Formula  Theory  Relative energy E_rel (reference: P6222 structure) [meV per atom]
alpha-cristobalite SiO2  PBE  -9.91